{"compound": "OH on the bare Ta-terminated θ-TaN(0001) surface", "system": "non-dissociative adsorption, θ = 1.12 nm⁻²", "method": "r2SCAN+rVV10", "remark": "the surface is metastable, as it has a lower form; at best metastable, as a reacted form is lower in r2SCAN+rVV10", "length of the shortest adsorbate-to-surface O-Ta bond [Å]": 2.16, "largest change in O–H bond distance upon adsorption [Å]": -0.009}
{"compound": "enol-form Hacac on the clean Ta(110) surface", "system": "non-dissociative adsorption, θ = 0.81 nm⁻²", "method": "vdW-DF2", "length of the shortest adsorbate-to-surface O-Ta bond [Å]": 2.18}